{"formula": "Mo((CH₃)₃CN)2(N(CH₃)₂)2* → Mo((CH₃)₃CN)(N(CH₃)₂)2* + (CH₃)₃CN* on Mo(110) with 9.1 CO/nm² preadsorbed", "case": "supercell area of 1.75 nm²", "xc": "harmonic transition-state theory on RPBE//rev-vdW-DF2", "remark": "the barrier may be far too high, as the path may not begin at the reactant's lowest pose; the layer rearranges into a higher form than its reference, and a lower one may exist; only an estimate, as no saddle converged; may be too fast, as any rise to the separated fragments isn't counted; the reactant is unbound in this method, so this means little", "log₁₀ of the forward rate constant kf (s⁻¹) at 200 °C": -57.9, "log₁₀ of the forward rate constant kf (s⁻¹) at 300 °C": -46.2, "log₁₀ of the forward rate constant kf (s⁻¹) at 400 °C": -38.0}
{"formula": "PH₂* dissociation to PH* + H* on the RuAl(110) surface exposing both Al and Ru", "xc": "harmonic transition-state theory on RPBE//rev-vdW-DF2", "remark": "the saddle is mainly another motion than the bond's breaking", "log₁₀ of the forward rate constant kf (s⁻¹) at 200 °C": 8.8, "log₁₀ of the forward rate constant kf (s⁻¹) at 300 °C": 9.6, "log₁₀ of the forward rate constant kf (s⁻¹) at 400 °C": 10.1, "log10 of the reverse rate constant in s⁻¹ at 300 °C, per site at unit coverages": 6.5}
{"formula": "the reaction AlH(CH3)2* → Al(CH3)2* + H* on Al/Sc-terminated Al3Sc(111) precovered with 8.6 Cl per nm²", "case": "1.16 nm² cell", "xc": "harmonic transition-state theory on optB88-vdW//rev-vdW-DF2", "remark": "the same calculation in rev-vdW-DF2 missed its lab check on clean surfaces' barriers; the saddle has no imaginary mode on a rigid slab; the layer rearranges into a higher form than its reference, and a lower one may exist", "log₁₀ of the forward rate constant kf (s⁻¹) at 200 °C": 12.1, "log₁₀ of the forward rate constant kf (s⁻¹) at 300 °C": 12.2, "log₁₀ of the forward rate constant kf (s⁻¹) at 400 °C": 12.2}
{"formula": "elementary step *CH₃CH(CH₃)NCHCHNC(CH₃)CH₃ → *CH₃CH(CH₃)NCHCHNC(CH₂)CH₃ + *H on the Ni/Si-terminated (010) facet of NiSi in the cell setting with b < a < c", "xc": "harmonic transition-state theory on optB88-vdW//rev-vdW-DF2", "remark": "the same calculation in rev-vdW-DF2 missed its lab check on barriers", "log₁₀ of the forward rate constant kf (s⁻¹) at 200 °C": 3.8, "log₁₀ of the forward rate constant kf (s⁻¹) at 300 °C": 5.5, "log₁₀ of the forward rate constant kf (s⁻¹) at 400 °C": 6.6, "log10 of the reverse rate constant in s⁻¹ at 300 °C, per site at unit coverages": 2.5}
{"formula": "reaction Ir(cod)* + O* → Ir(cyclo[CH₂CH₂CHCHCH₂CHCHCH])* + OH* on Ir(100)", "case": "cod: 1,5-cyclooctadiene", "xc": "harmonic transition-state theory on optB88-vdW//rev-vdW-DF2", "remark": "the same calculation in rev-vdW-DF2 missed its lab check on barriers", "log10 of the forward reaction rate per site in s⁻¹ at unit coverages and 200 °C": 2.6, "log10 of the forward reaction rate per site in s⁻¹ at unit coverages and 300 °C": 4.4, "log10 of the forward reaction rate per site in s⁻¹ at unit coverages and 400 °C": 5.7, "log10 of the reverse rate constant in s⁻¹ at 300 °C, per site at unit coverages": 4.1}
{"formula": "the reaction Ti(CH3)2Cp2* → Ti(CH3)Cp2* + CH3* on Si-terminated C54-TiSi2(111) precovered with 8.8 Cl per nm²", "case": "1.82 nm² cell", "xc": "harmonic transition-state theory on RPBE//rev-vdW-DF2", "remark": "the surface itself rearranges; the layer rearranges into a lower form than its reference; the barrier may be far too high, as the path may not begin at the reactant's lowest pose; counts from the reactant's rearranged layer; the top may be too high, as its layer is in a higher form than the reactant's; may include a further rebuilding of the surface; no saddle, and the path may rise further; may be too fast, as any rise to the separated fragments isn't counted; the reactant is unbound in this method, so this means little", "log₁₀ of the forward rate constant kf (s⁻¹) at 200 °C": 3.2, "log₁₀ of the forward rate constant kf (s⁻¹) at 300 °C": 4.9, "log₁₀ of the forward rate constant kf (s⁻¹) at 400 °C": 6.1}
{"formula": "the reaction H2O2* → 2 OH* on Rh(111) precovered with 1.9 (MeCp) per nm²", "case": "1.57 nm² cell", "xc": "harmonic transition-state theory on r2SCAN+rVV10//rev-vdW-DF2", "remark": "the same calculation in rev-vdW-DF2 missed its lab check on clean surfaces' barriers; the slab's lower magnetic state isn't used", "log₁₀ of the forward rate constant kf (s⁻¹) at 200 °C": 11.9, "log₁₀ of the forward rate constant kf (s⁻¹) at 300 °C": 12.2, "log₁₀ of the forward rate constant kf (s⁻¹) at 400 °C": 12.3, "log10 of the reverse rate constant in s⁻¹ at 300 °C, per site at unit coverages": -14.2}
{"formula": "the reaction SiH2Cl2* → SiH2Cl* + Cl* on Si-terminated NbSi2(10-12) precovered with 6.5 Br per nm²", "case": "1.53 nm² cell", "xc": "harmonic transition-state theory on r2SCAN+rVV10//rev-vdW-DF2", "remark": "the same calculation in rev-vdW-DF2 missed its lab check on clean surfaces' barriers; the surface itself rearranges; an adsorbed state may be short-lived; the layer rearranges into a higher form than its reference, and a lower one may exist; only an estimate, as no saddle converged", "log₁₀ of the forward rate constant kf (s⁻¹) at 200 °C": -3.1, "log₁₀ of the forward rate constant kf (s⁻¹) at 300 °C": -0.7, "log₁₀ of the forward rate constant kf (s⁻¹) at 400 °C": 1.0}
{"formula": "the reaction Al(CH3CH(CH2)CH3)2(MeCp)* → Al(CH3CH(CH2)CH3)(MeCp)* + CH3CH(CH2)CH3* on Al-terminated D023-ZrAl3(110)", "xc": "harmonic transition-state theory on r2SCAN+rVV10//rev-vdW-DF2", "remark": "the same calculation in rev-vdW-DF2 missed its lab check on barriers", "log₁₀ of the forward rate constant kf (s⁻¹) at 200 °C": 12.0, "log₁₀ of the forward rate constant kf (s⁻¹) at 300 °C": 12.1, "log₁₀ of the forward rate constant kf (s⁻¹) at 400 °C": 12.2, "log10 of the reverse rate constant in s⁻¹ at 300 °C, per site at unit coverages": 6.1, "log10 of the reactive uptake coefficient per gas-surface collision at T = 300 °C": 0.0}
{"formula": "Al(CH₃)₂Cl* → Al(CH₃)Cl* + CH₃* over NiAl(110) terminated by Al and Ni, iPr-amd precoverage 1.2 nm⁻²", "case": "1.64 nm² cell, iPr-amd: N,N'-diisopropylacetamidinate", "xc": "harmonic transition-state theory on optB88-vdW//rev-vdW-DF2", "remark": "the same calculation in rev-vdW-DF2 missed its lab check on clean surfaces' barriers; the barrier may be too high, as the path starts above the reactants' lowest state; the saddle has no imaginary mode on a rigid slab; may be too fast, as any rise to the separated fragments isn't counted", "log₁₀ of the forward rate constant kf (s⁻¹) at 200 °C": 7.2, "log₁₀ of the forward rate constant kf (s⁻¹) at 300 °C": 8.1, "log₁₀ of the forward rate constant kf (s⁻¹) at 400 °C": 8.8, "base-10 logarithm of the reaction probability per incident gas molecule at 300 °C, if not blocked by the layer": -2.0}
{"formula": "reaction Ru(dmbd)(CO)3* + O* → Ru(CO)3* + CH3C(CH2)C(CH3)CH2O* on Ru(10-15)", "case": "dmbd: 2,3-dimethylbutadiene", "xc": "harmonic transition-state theory on r2SCAN+rVV10//rev-vdW-DF2", "remark": "the same calculation in rev-vdW-DF2 missed its lab check on barriers; the barrier may be far too high, as the path may not begin at the reactant's lowest pose", "log10 of the forward reaction rate per site in s⁻¹ at unit coverages and 200 °C": -8.0, "log10 of the forward reaction rate per site in s⁻¹ at unit coverages and 300 °C": -4.2, "log10 of the forward reaction rate per site in s⁻¹ at unit coverages and 400 °C": -1.5, "log10 of the reverse rate constant in s⁻¹ at 300 °C, per site at unit coverages": -1.1}
{"formula": "Hf(HI)(NH)I₂* → Hf(NH)I₂* + HI* on Hf/N-terminated HfN(100)", "xc": "harmonic transition-state theory on optB88-vdW//rev-vdW-DF2", "remark": "the same calculation in rev-vdW-DF2 missed its lab check on barriers; freeing the products takes more than this barrier; a reactant or product has no intact minimum", "log₁₀ of the forward rate constant kf (s⁻¹) at 200 °C": 10.7, "log₁₀ of the forward rate constant kf (s⁻¹) at 300 °C": 11.0, "log₁₀ of the forward rate constant kf (s⁻¹) at 400 °C": 11.3}
{"formula": "elementary step SiCl₂* → SiCl* + Cl* on the Cl-precovered (4.4 per nm²) Si-terminated Mo₃Si(110) surface", "case": "supercell area of 1.35 nm²", "xc": "harmonic transition-state theory on optB88-vdW//rev-vdW-DF2", "remark": "the same calculation in rev-vdW-DF2 missed its lab check on clean surfaces' barriers", "log₁₀ of the forward rate constant kf (s⁻¹) at 200 °C": 7.8, "log₁₀ of the forward rate constant kf (s⁻¹) at 300 °C": 8.7, "log₁₀ of the forward rate constant kf (s⁻¹) at 400 °C": 9.4, "log10 of the reverse rate constant in s⁻¹ at 300 °C, per site at unit coverages": 7.9}
{"formula": "SiHCl₃* → SiHCl₂* + Cl* on the Ni-terminated (100) surface of δ-Ni₂Si (b < a < c setting) with 2.9 CH₂CHCH₂/nm² preadsorbed", "case": "supercell area of 1.05 nm²", "xc": "harmonic transition-state theory on rev-vdW-DF2", "remark": "this method missed its lab check on clean surfaces' barriers; the layer rearranges into a higher form than its reference, and a lower one may exist; a pose with a barely broken bond is lower; an adsorbed state may be short-lived; the barrier may be too high, as the path starts above the reactants' lowest state", "log₁₀ of the forward rate constant kf (s⁻¹) at 200 °C": 8.2, "log₁₀ of the forward rate constant kf (s⁻¹) at 300 °C": 9.0, "log₁₀ of the forward rate constant kf (s⁻¹) at 400 °C": 9.5}
{"formula": "CH₃C(O)O* + O* -> CH₂C(O)O* + OH* on Pt (111)", "xc": "harmonic transition-state theory on RPBE//rev-vdW-DF2", "log10 of the forward reaction rate per site in s⁻¹ at unit coverages and 200 °C": -7.9, "log10 of the forward reaction rate per site in s⁻¹ at unit coverages and 300 °C": -4.4, "log10 of the forward reaction rate per site in s⁻¹ at unit coverages and 400 °C": -1.9, "log10 of the reverse rate constant in s⁻¹ at 300 °C, per site at unit coverages": 4.6}
{"formula": "reaction Ni(tmeda)Cl2* → NiCl2* + tmeda* on Al-terminated Ni2Al3(10-11)", "case": "tmeda: tetramethylethylenediamine", "xc": "harmonic transition-state theory on RPBE//rev-vdW-DF2", "remark": "may be bound too weakly, as this method favours another spin; it probably has a faster way to split; no saddle, and the path may rise further", "log₁₀ of the forward rate constant kf (s⁻¹) at 200 °C": 10.5, "log₁₀ of the forward rate constant kf (s⁻¹) at 300 °C": 10.9, "log₁₀ of the forward rate constant kf (s⁻¹) at 400 °C": 11.2, "log10 of the reverse rate constant in s⁻¹ at 300 °C, per site at unit coverages": 7.5, "log10 of the reactive uptake coefficient per gas-surface collision at T = 300 °C": 0.0}
{"formula": "cleavage of cyclo[C(CH₃)CH₂CH₂CH₂CH]* to cyclo[C(CH₃)CH₂CH₂CHCH]* + H* on HfSi(210), Si termination, with axis lengths b < c < a", "xc": "harmonic transition-state theory on rev-vdW-DF2", "remark": "this method missed its lab check on barriers", "log₁₀ of the forward rate constant kf (s⁻¹) at 200 °C": 5.0, "log₁₀ of the forward rate constant kf (s⁻¹) at 300 °C": 6.4, "log₁₀ of the forward rate constant kf (s⁻¹) at 400 °C": 7.4, "log10 of the reverse rate constant in s⁻¹ at 300 °C, per site at unit coverages": 9.7, "log10 of the reactive uptake coefficient per gas-surface collision at T = 300 °C": -2.8}
{"formula": "the reaction MoH2Cp2* → MoHCp2* + H* on Si-terminated tetragonal MoSi2(112) precovered with 7.3 H per nm²", "case": "1.65 nm² cell", "xc": "harmonic transition-state theory on r2SCAN+rVV10//rev-vdW-DF2", "remark": "the same calculation in rev-vdW-DF2 missed its lab check on clean surfaces' barriers; the surface itself rearranges; may be too fast, as any rise to the separated fragments isn't counted", "log₁₀ of the forward rate constant kf (s⁻¹) at 200 °C": 5.8, "log₁₀ of the forward rate constant kf (s⁻¹) at 300 °C": 7.0, "log₁₀ of the forward rate constant kf (s⁻¹) at 400 °C": 7.9}
{"formula": "the reaction TiCpCl3* → TiCpCl2* + Cl* on Al-terminated Al3Ti(110) precovered with 17.1 Al per nm²", "case": "1.4 nm² cell", "xc": "harmonic transition-state theory on r2SCAN+rVV10//rev-vdW-DF2", "remark": "the same calculation in rev-vdW-DF2 missed its lab check on clean surfaces' barriers; the path may rise further; only an estimate, as no saddle converged; may be too fast, as any rise to the separated fragments isn't counted", "log₁₀ of the forward rate constant kf (s⁻¹) at 200 °C": 11.0, "log₁₀ of the forward rate constant kf (s⁻¹) at 300 °C": 11.2, "log₁₀ of the forward rate constant kf (s⁻¹) at 400 °C": 11.4, "log10 of the reactive uptake coefficient per gas-surface collision at T = 300 °C": 0.0}
{"formula": "the reaction SiH2OC(CH3)(CHC(CH3)(O))* → acac* + SiH2* on Co/Si-terminated CoSi2(110)", "case": "acac: acetylacetonate", "xc": "harmonic transition-state theory on RPBE//rev-vdW-DF2", "log₁₀ of the forward rate constant kf (s⁻¹) at 200 °C": 4.4, "log₁₀ of the forward rate constant kf (s⁻¹) at 300 °C": 6.1, "log₁₀ of the forward rate constant kf (s⁻¹) at 400 °C": 7.2, "log10 of the reverse rate constant in s⁻¹ at 300 °C, per site at unit coverages": 5.5}
{"formula": "MoO₂Br(a) → MoOBr(a) + O(a) on the Si-terminated (110) face of Mo₅Si₃", "xc": "harmonic transition-state theory on RPBE//rev-vdW-DF2", "remark": "the barrier may be far too high, as the top wasn't joined to the reactant; no saddle, as the path falls straight to the products", "log₁₀ of the forward rate constant kf (s⁻¹) at 200 °C": 11.9, "log₁₀ of the forward rate constant kf (s⁻¹) at 300 °C": 12.2, "log₁₀ of the forward rate constant kf (s⁻¹) at 400 °C": 12.4, "log10 of the reverse rate constant in s⁻¹ at 300 °C, per site at unit coverages": 9.0}